compound; symmetry; theory; remark; effective mass of electrons [m_e]
hexagonal BaCaOS; P63mc; HSE; -; 0.36
Al3AsSb2; I-4m2; optB86b-vdW; -; 0.12
rhombohedral lanthanum lutetium aluminum oxide (La2LuAlO6); R-3; GGA-PBEsol; doubtful: two programs disagree under PBEsol; 3.16
monoclinic Ba2SbNbO6; C2/m; GGA-PBEsol; -; 0.45
La2Cl3I3; P-6; HSE; -; 0.85
orthorhombic K2LiI2Br; Immm; TASK; -; 0.41
orthorhombic LaYO2BrI; Imm2; SCAN+rVV10; -; 0.69
trigonal RbKLiRhH6; P3m1; r²SCAN; -; 0.93